Computed values

| Crystal | Symmetry | System | Method | Remark | Result |
|---|---|---|---|---|---|
| TiRu7 | Fm-3m | - | MACE-MPA-0 (machine-learned potential) | - | volume 14.2 Å³/atom |
| TiAl3-type TaNi3 | - | - | r2SCAN+rVV10 | - | density of states within about 0.2 eV of the Fermi level 0.361 states/eV per atom; mean Fermi velocity 4.553 10⁵ m/s |
| FeB-type hafnium monosilicide | - | sheared by +1.12% between the [010] and [100] axes | PET-MAD-S 1.6 (machine-learned potential) | without LO-TO splitting | highest zone-center phonon 417 cm-1 |
| TiVC | I41md | - | r2SCAN+SOC | - | volume 11.9 Å³/atom |
| NbWB2 | Pmc21 | - | r²SCAN | - | electron-phonon coupling constant λ 0.696; electrons' mean free path at 300 K 5.509 nm |
| La4NAsSb2 | P2/m | - | r²SCAN | - | volume 29.4 Å³/atom |
| Mg3HfTi2Ir3Al3 | Imm2 | - | mBEEF | - | volume 15.2 Å³/atom |
| TaAgNi2 | I4/mmm | - | HSE06 | - | volume 13.6 Å³/atom |
| CrAu4 | C2/m | - | HISS | - | magnetic moment 0.00 μB/atom |
| CsClF6 | R-3m | uniaxially strained by -2% along [11-20] | LDA | - | volume 15.9 Å³/atom |
| HfZr2S6 | P-31m | - | HSE06+D3(BJ) | - | formation energy -1.87 eV/atom |
| HfReB2 | Amm2 | - | r²SCAN | - | density of states within about 0.2 eV of the Fermi level 0.400 states/eV per atom; mean Fermi velocity 4.680 10⁵ m/s; Drude plasma energy (mean over directions) 4.976 eV; resistivity times mean free path, ρλ (mean over directions) 10.88 10⁻¹⁶ Ω m² |
| BaCaO2 | P63/mmc | - | r²SCAN | without LO-TO splitting | highest zone-center phonon 498 cm-1 |
| MgSnSe2 | R-3m | - | PBEsol | without LO-TO splitting | highest zone-center phonon 226 cm-1 |
| Al4Se3S2 | C2/m | - | r²SCAN | - | density of states within about 0.2 eV of the Fermi level 0.210 states/eV per atom |
| CaLa2SnO | P4/mmm | - | SevenNet-l3i5 (machine-learned potential) | - | bulk modulus 58 GPa |
| BaSrZrPdO6 | F-43m | - | PBEsol | - | formation energy -2.46 eV/atom |
| HfZrSnS6 | Cm | (001)-plane biaxial strain: +1% | PET-MAD-S 1.6+D3(BJ) (machine-learned potential) | - | lowest optical phonon at the zone centre (negative if imaginary) 49.61 cm⁻¹ |
| TiNb2Al2 | P4/mbm | - | PBEsol | - | formation energy -0.26 eV/atom |
| Ga2Al2N3P | P3m1 | - | HSE06 | - | elastic Debye temperature 643.2 K |
| ScPdCoIn | F-43m | - | HSE06 | - | volume 16.9 Å³/atom |
| white tin (elemental tin) | - | uniaxially strained by -1.5% along [110] | HSE06 | - | density of states within about 0.2 eV of the Fermi level 0.413 states/eV per atom; mean Fermi velocity 14.23 10⁵ m/s |
| Zr3S2Se4 | P-3m1 | -1% biaxial strain in the (0001) plane | r2SCAN+D3(BJ) | - | calculated band gap 0.44 eV |
| Cd5Hg3S8 | P3m1 | (0001)-plane biaxial strain: -2% | PBEsol | - | volume 24.4 Å³/atom |
| CsIrSe2 | R-3m | - | SevenNet-l3i5 (machine-learned potential) | - | shear modulus (Hill average) 23.19 GPa; Young's modulus (Hill average) 61.85 GPa; elastic constant C11 106.0 GPa; elastic constant C12 41.04 GPa; elastic constant C13 45.66 GPa; elastic constant C33 83.03 GPa |
| YTiNb2Ge2 | P4mm | - | PBEsol | - | volume 18.7 Å³/atom |
| CoPt4 | I4/mmm | - | PBEsol | - | density of states within about 0.4 eV of the Fermi level 1.294 states/eV per atom; spin polarisation near the Fermi level -13.95 %; largest spin moment on one atom 1.965 μB |
| C15b ZrCu5 | - | - | HSE06 | - | density of states within about 0.2 eV of the Fermi level 0.431 states/eV per atom |
| rock-salt ScSb | Fm-3m | - | r2SCAN+rVV10 | - | density of states within about 0.4 eV of the Fermi level 0.163 states/eV per atom |
| LaYRu2Si2 | P4mm | - | r2SCAN+SOC | - | volume 20.4 Å³/atom |
| AsSBr | P-1 | at 6 GPa | DD-r2SCANH | - | calculated smallest direct gap 1.677 eV |
| Lu2TaNbSe8 | C2 | - | PET-OMat-S (machine-learned potential) | - | transverse speed of sound in a polycrystal 1.883 km/s; elastic Debye temperature 216.1 K |